Calculated properties

crystal  space group  theory  result
Cu2ZnSiTe2S2(30-1) slab  C2  r2SCAN  γ_surf 0.42 J m-2
Cu3MgFe2O8  R-3m  r2SCAN+U  atomic volume 10.2 Å^3/atom
Gd7ScV8F48  Fm-3m  r2SCAN+U  calculated density 3.62 g/cm3; decomposition energy (negative if stable) 67 meV atom⁻¹
Te2SO7  Pmn21  r2SCAN+D3  calculated energy gap of a single layer in vacuum 4.03 eV
weberite-type Gd3NbO7  Cmcm  r2SCAN  atomic volume 13.7 Å^3/atom
Ni5O8  R-3m  r2SCAN+U  net spin moment 0.00 μB per atom
KTaSBr4  C2  HSE06+D3  net spin moment 0.00 μB per atom
Nb5N6(10-12) slab  P63/mcm  the study of adsorption in HSE06 (starting from r2SCAN's structures)  hybrid-DFT (HSE06) adsorption energy for *H -0.79 eV; hybrid-DFT (HSE06) adsorption energy for *S -1.85 eV; HSE06 adsorption energy difference ΔE_H* − ΔE_S* 1.06 eV